Calculated properties

Compound; Case; Theory; Remark; Ground-state Bader charge of I [e]; Bader charge on I in the core-hole state, including the charge of the hole [e]; Increase in the adsorbate's Bader electron population with the core hole (an overestimate of the charge transfer)
amorphous HfO2 bearing 6.7 OH groups per square nanometer; "I atom (bonded to Si, and to Hf of the surface; accepting an H bond from O) of intact adsorbed SiI4, at a coverage of 0.84/nm²"; r2SCAN on r2SCAN+rVV10 geometries; "one small patch, and a learned potential made the glass; at best metastable, as a reacted form is lower"; -0.55; 0.06; 0.18